At the HSEsol level, NbK$_3$O$_2$S$_2$ (Fmm2, orthorhombic) shows a net moment of 0.00 μB/atom.

At the HSE06 level, TlRbBr$_3$ (P2$_1$/m, monoclinic) shows a computed band gap of 2.87 eV.